DFT results

At the DFT-PBEsol level, trigonal TiW₄Si₃C₈ in P3m1, No. 156 shows an average volume per atom of 11.8 Å³ per atom.
According to hybrid DFT (HSE06), monoclinic Ir₂Ga₅ in C2/c, No. 15 has an average volume per atom of 16.2 Å³ per atom.